Computed values

TiMoS4 (P-6m2), neutral Mo-on-Ti antisite, 24-atom cell by rev-vdW-DF2 => mean density of states in a window of roughly ±0.4 eV centred on EF 0.338 states/eV per atom
Rh2Bi (Fm-3m, #225), Pb substituting for Bi, substituted fraction x = 1/8 by DFT-LDA => mean density of states in a window of roughly ±0.4 eV centred on EF 0.634 states/eV per atom
1T-FeI2, neutral Fe vacancy, 27-atom host supercell by DFT-LDA => mean density of states in a window of roughly ±0.4 eV centred on EF 1.013 states/eV per atom, spin polarization ratio near the Fermi energy -80.04 %, net spin magnetisation per cell 33.97 μ_B, maximum local spin moment 3.515 μ_B
rock-salt TiN (Fm-3m) by DFT-LDA => mean density of states in a window of roughly ±0.4 eV centred on EF 0.393 states/eV per atom
Mg3Ni18Pt2B6 (Cm), far pair by DFT (PBEsol) (remark: doubtful) => mean density of states in a window of roughly ±0.4 eV centred on EF 0.723 states/eV per atom
MoSi4C5 (P3m1, #156), N substituting for C (site 5 of 5), with 20% nitrogen by r2SCAN meta-GGA => mean density of states in a window of roughly ±0.4 eV centred on EF 0.301 states/eV per atom
Be5Zr (P6/mmm), neutral Zr vacancy, 54-atom cell by r2SCAN meta-GGA => mean density of states in a window of roughly ±0.4 eV centred on EF 0.270 states/eV per atom
IrPtSi2 (P21/m, #11), Ga substituting for Si (6-fold site), with 25% gallium by r2SCAN meta-GGA => mean density of states in a window of roughly ±0.4 eV centred on EF 0.220 states/eV per atom
PtCu2 (Immm), Ni substituting for Pt, 20% Ni by DFT (PBE) => mean density of states in a window of roughly ±0.4 eV centred on EF 0.555 states/eV per atom
PtNi3Al4 (P4/mmm, #123) by DFT (PBE) => mean density of states in a window of roughly ±0.4 eV centred on EF 0.412 states/eV per atom
PdTeSe (P3m1), C substituting for Se, 1 in 9 by DFT (PBEsol) => mean density of states in a window of roughly ±0.4 eV centred on EF 0.442 states/eV per atom
Hf2Sn2S3Te3Se2 (Pm, #6) by r2SCAN+D3(BJ) => mean density of states in a window of roughly ±0.4 eV centred on EF 0.177 states/eV per atom, ΔH_mix relative to Hf2Sn2S3Se5 (Pm) and Hf2Sn2S3Te5 (Pm) 9.090 meV atom⁻¹
AlVC2 (P3m1, #156), neutral C vacancy (next to 1 Al and 3 V), 32-atom host supercell by r2SCAN+rVV10 => mean density of states in a window of roughly ±0.4 eV centred on EF 0.238 states/eV per atom
Fe3RuZn2Ge2 (I4mm, #107) by DFT (PBE) => mean density of states in a window of roughly ±0.4 eV centred on EF 0.948 states/eV per atom, spin polarization ratio near the Fermi energy -41.96 %, maximum local spin moment 1.837 μ_B
kesterite Cu2NiSnSe4, Bi substituting for Sn, substituted fraction x = 1/4 by r2SCAN meta-GGA => mean density of states in a window of roughly ±0.4 eV centred on EF 0.638 states/eV per atom
D023 HfAl3 by DFT-LDA => mean density of states in a window of roughly ±0.4 eV centred on EF 0.274 states/eV per atom
Zr2TiN3 (P-3m1, #164) by DFT (PBE) => mean density of states in a window of roughly ±0.4 eV centred on EF 0.351 states/eV per atom
TiNbRu4Al2 (P4/mmm), neutral Al vacancy (site 1 of 2), 32-atom cell by DFT (PBEsol) => mean density of states in a window of roughly ±0.4 eV centred on EF 0.735 states/eV per atom
Mg3PSb (Cmme, #67) by r2SCAN meta-GGA => mean density of states in a window of roughly ±0.4 eV centred on EF 0.178 states/eV per atom
InMnH3 (R3m, #160), Fe substituting for Mn, with 25% iron by DFT (PBE) => mean density of states in a window of roughly ±0.4 eV centred on EF 0.331 states/eV per atom, spin polarization ratio near the Fermi energy -13.03 %, net spin magnetisation per cell 4.189 μ_B, maximum local spin moment 1.091 μ_B
NbPbS2 (P63/mmc, #194), Se substituting for S, with 6.25% selenium by r2SCAN meta-GGA (remark: doubtful) => mean density of states in a window of roughly ±0.4 eV centred on EF 0.337 states/eV per atom
WMo3Pt2Ag2 (Pm, #6), Mg substituting for Ag (next to 2 Ag, 6 Mo and 4 Pt), with 12.5% magnesium by DFT (PBEsol) => mean density of states in a window of roughly ±0.4 eV centred on EF 0.801 states/eV per atom
WIrO4 (I41md, #109) by DFT-LDA => mean density of states in a window of roughly ±0.4 eV centred on EF 0.444 states/eV per atom
NiAs-type AlAs (P63/mmc, #194), neutral Al self-interstitial, 72-atom host supercell by r2SCAN meta-GGA => mean density of states in a window of roughly ±0.4 eV centred on EF 0.115 states/eV per atom